Computed values

Q: What does r²SCAN give for NiAs-type MnSb (P63/mmc)?
A: The Mn 3d PDOS per atom integrated over occupied states is 5.6, the occupied Mn 3d band center relative to the Fermi level is -3.39 eV, the Sb 5s PDOS per atom integrated over occupied states is 1.8, the occupied Sb 5s band center relative to the Fermi level is -9.72 eV, the Sb 5p PDOS per atom integrated over occupied states is 3.8 and the occupied Sb 5p band center relative to the Fermi level is -3.24 eV.

Task: estimate the r²SCAN result for LaSc2Ga4 (Immm).
Answer: La 5d PDOS per atom integrated over occupied states 2.1, occupied La 5d band center relative to the Fermi level -2.03 eV, La 4f PDOS per atom integrated over occupied states 0.1, occupied La 4f band center relative to the Fermi level -1.44 eV, Sc 3d PDOS per atom integrated over occupied states 1.7 and occupied Sc 3d band center relative to the Fermi level -1.30 eV

Q: What does r²SCAN+rVV10 give for monoclinic CdCl2·2H2O (#12)?
A: The Cl 3p PDOS per atom integrated over occupied states is 5.7 and the centre of gravity of the occupied Cl 3p states with respect to the top of the valence band is -1.21 eV.

Task: estimate the r²SCAN result for tetragonal Pd9 Ta2 V1 (#123).
Answer: Ta 5d PDOS per atom integrated over occupied states 3.7, occupied Ta 5d band center relative to the Fermi level -3.99 eV, V 3d PDOS per atom integrated over occupied states 3.6, occupied V 3d band center relative to the Fermi level -1.76 eV, Pd 4d PDOS per atom integrated over occupied states 9.2 and occupied Pd 4d band center relative to the Fermi level -3.96 eV

Q: What does r²SCAN give for monoclinic ZnH2C4O4 (#15)?
A: The Zn 3d PDOS per atom integrated over occupied states is 9.9, the centre of gravity of the occupied Zn 3d states with respect to the top of the valence band is -3.79 eV, the H 1s PDOS per atom integrated over occupied states is 0.7, the centre of gravity of the occupied H 1s states with respect to the top of the valence band is -4.97 eV, the C 2p PDOS per atom integrated over occupied states is 2.4 and the centre of gravity of the occupied C 2p states with respect to the top of the valence band is -4.51 eV.

Task: estimate the r²SCAN result for orthorhombic Hf1 Nb1 (#74).
Answer: Hf 5d PDOS per atom integrated over occupied states 2.9, occupied Hf 5d band center relative to the Fermi level -1.55 eV, Nb 4d PDOS per atom integrated over occupied states 4.4 and occupied Nb 4d band center relative to the Fermi level -1.53 eV

Task: estimate the r²SCAN result for monoclinic KNd(SO4)2·H2O (#14).
Answer: S 3p PDOS per atom integrated over occupied states 1.2, centre of gravity of the occupied S 3p states with respect to the top of the valence band -5.90 eV, O 2p PDOS per atom integrated over occupied states 4.9 and centre of gravity of the occupied O 2p states with respect to the top of the valence band -2.72 eV

Task: estimate the r²SCAN+rVV10 result for Sn4GeSe5 (I4).
Answer: Se 4p PDOS per atom integrated over occupied states 4.5 and centre of gravity of the occupied Se 4p states with respect to the top of the valence band -3.50 eV

Q: What does r²SCAN give for double perovskite Sr2LuBiO6?
A: The Lu 5d PDOS per atom integrated over occupied states is 1.3, the centre of gravity of the occupied Lu 5d states with respect to the top of the valence band is -2.25 eV, the Lu 4f PDOS per atom integrated over occupied states is 14, the centre of gravity of the occupied Lu 4f states with respect to the top of the valence band is -1.42 eV, the Bi 6s PDOS per atom integrated over occupied states is 1.0 and the centre of gravity of the occupied Bi 6s states with respect to the top of the valence band is -8.39 eV.

Task: estimate the r²SCAN result for triclinic K2Mg(SO4)2·2H2O (#2).
Answer: K 3p PDOS per atom integrated over occupied states 6.0, centre of gravity of the occupied K 3p states with respect to the top of the valence band -10.90 eV, H 1s PDOS per atom integrated over occupied states 0.4, centre of gravity of the occupied H 1s states with respect to the top of the valence band -7.38 eV, S 3p PDOS per atom integrated over occupied states 1.2 and centre of gravity of the occupied S 3p states with respect to the top of the valence band -5.82 eV

Q: What does r²SCAN give for La2Co2Te (P63/mmc)?
A: The La 5d PDOS per atom integrated over occupied states is 2.2, the occupied La 5d band center relative to the Fermi level is -2.38 eV, the La 4f PDOS per atom integrated over occupied states is 0.2, the occupied La 4f band center relative to the Fermi level is -1.82 eV, the Co 3d PDOS per atom integrated over occupied states is 7.8 and the occupied Co 3d band center relative to the Fermi level is -2.36 eV.

Task: estimate the r²SCAN result for orthorhombic B4 Ir1 La2 Ru4 (#69).
Answer: La 5d PDOS per atom integrated over occupied states 2.0, occupied La 5d band center relative to the Fermi level -2.78 eV, La 4f PDOS per atom integrated over occupied states 0.2, occupied La 4f band center relative to the Fermi level -1.83 eV, Ru 4d PDOS per atom integrated over occupied states 7.2 and occupied Ru 4d band center relative to the Fermi level -2.54 eV

Task: estimate the r²SCAN result for tetragonal CaCm2S4 (#122).
Answer: number of electrons in occupied 6d states per curium atom 1.9, number of electrons in occupied 5f states per curium atom 7.1, centre of the filled Cm 5f band with respect to the valence band maximum -2.52 eV, S 3p PDOS per atom integrated over occupied states 4.8 and centre of gravity of the occupied S 3p states with respect to the top of the valence band -2.20 eV

Q: What does r²SCAN+rVV10 give for Cs6AgBr5 (C2/m)?
A: The Cs 5p PDOS per atom integrated over occupied states is 6.0, the centre of gravity of the occupied Cs 5p states with respect to the top of the valence band is -8.46 eV, the Ag 4d PDOS per atom integrated over occupied states is 10, the centre of gravity of the occupied Ag 4d states with respect to the top of the valence band is -2.69 eV, the Br 4p PDOS per atom integrated over occupied states is 5.8 and the centre of gravity of the occupied Br 4p states with respect to the top of the valence band is -2.47 eV.

Q: What does r²SCAN give for cubic Be2 Nb1 (#227)?
A: The Nb 4d PDOS per atom integrated over occupied states is 4.1 and the occupied Nb 4d band center relative to the Fermi level is -1.63 eV.

Q: What does r²SCAN+rVV10 give for tetragonal Bi2 O1 Sr4 (#139)?
A: The Bi 6s PDOS per atom integrated over occupied states is 1.8, the centre of gravity of the occupied Bi 6s states with respect to the top of the valence band is -9.78 eV, the Bi 6p PDOS per atom integrated over occupied states is 4.9, the centre of gravity of the occupied Bi 6p states with respect to the top of the valence band is -1.22 eV, the O 2p PDOS per atom integrated over occupied states is 5.4 and the centre of gravity of the occupied O 2p states with respect to the top of the valence band is -3.26 eV.